Simulation summary

Within r2SCAN meta-GGA, a (001) slab of natrite (Na2CO3) (terminated by half a plane of Na, with O beneath, from the bulk band edges) is found to have an ionisation energy of 4.04 eV.